Computed values

## I3KV [P6_3/mmc]
r2SCAN results
remark: not the ground state
average volume per atom: 38.6 Å3/atom